DFT results

- monoclinic As₂TeS₂ (P2₁/c): r2SCAN+rVV10 calculated least direct gap 1.63 eV
- Co2Pd6B (Fm-3m), double counting: fixed, bands: pbesol, kelvin: 600: PBEsol+DMFT at 600 K with a fixed double counting magnetic ions' share of the states at the poorer edge of the gap by DMFT, taken as 0 if there is no gap or a wide band sets it 0.00 %
- rhombohedral cobalt aluminum silicide (Co₅AlSi₂) (R3̄m): PBEsol+DMFT at 600 K with a fixed double counting, paramagnetic paramagnet's gap by DMFT 0.0 eV, mass enhancement by DMFT 3.36, electronic heat capacity coefficient γ by DMFT, per formula unit 123.3 mJ/(mol K²), largest instantaneous local moment along one axis by DMFT 1.80 μB, paramagnet's largest lasting local moment along one axis by DMFT 1.50 μB
- tetragonal ordered V₃Sb₀.₅P₀.₅ (P4₂22): DFT (r2SCAN) formation energy -0.3 eV/atom
- orthorhombic strontium aluminum oxide (Sr₂Al₂O₅) (Pbca): DFT (r2SCAN) net magnetic moment 0.0 μB/atom
- Co2ZrSe3 (P21/m): r2SCAN+rVV10 formation energy -0.8 eV/atom
- monoclinic lithium niobium oxide (Li₃NbO₃) (C2/m): DFT (r2SCAN) calculated band gap 0.7 eV
- monoclinic LaPdBi₂ intermetallic (P2₁/m): r2SCAN+rVV10 volume 27 Å³/atom
- Na2AuInAs2 (P21/m): r2SCAN+rVV10 net magnetic moment 0.0 μB/atom
- FeGa2Ge (P42/mnm): DFT (r2SCAN) net magnetic moment 0.2 μB/atom
- rhombohedral MnCN₂ (manganese carbodiimide) (R3̄m): DFT (r2SCAN) relative energy of the chalcopyrite form 467 meV per atom
- orthorhombic lanthanum copper oxide (La₃Cu₂O₇) (Cmcm): r2SCAN+U largest atomic moment 0.72 μB, magnetisation 0.00 T, lead of parallel spins over the best other order -216 meV per magnetic atom
- hexagonal strontium lanthanum manganese oxide (SrLa₂MnO₆) (P6₃/mmc): r2SCAN+U volume 16 Å³/atom
- orthorhombic lutetium iron silicide (LuFe₄Si₂) (Pnnm): DFT (r2SCAN) formation energy -0.4 eV/atom
- tetragonal zinc molybdenum oxide (Zn₃MoO₆) (P4̄2₁m): DFT (r2SCAN) net magnetic moment 0.0 μB/atom
- tetragonal Os₃CuAl₆ intermetallic (P4/mmm), (110) face: DFT (r2SCAN) surface energy 2.0 J/m2
- orthorhombic scandium vanadium nitride (Sc₂VN₃) (Immm): DFT-PBEsol shear modulus 174 GPa, Young's modulus 417 GPa
- monoclinic sodium terbium hafnium oxide (Na₃TbHfO₅) (C2/c): DFT (r2SCAN) density 6.20 g/cm³
- tetragonal FeCo₄SiB₂ (I4/mcm), (111) face: DFT (r2SCAN) surface energy 2.3 J/m2
- monoclinic Na₂CoSn₅ intermetallic (C2): DFT (r2SCAN) density 5.57 g/cm³, cohesive energy 2.90 eV/atom, states at Fermi level 0.217 per eV per atom
- monoclinic scandium zirconium nitride (Sc₃ZrN) (C2/m): DFT (r2SCAN) (remark: the magnetic order is undecided) net magnetic moment 0.1 μB/atom
- tetragonal neodymium zirconium nitride (Nd₂Zr₃N₃) (P4₂/m), treated as non-magnetic: DFT (r2SCAN) density 7.16 g/cm³, states at Fermi level 0.573 per eV per atom
- tetragonal LiAl(SeO₄)₂ (P4̄): DFT (r2SCAN) volume 16 Å³/atom
- SrC3 (Pnnm): r2SCAN+rVV10 formation energy 0.1 eV/atom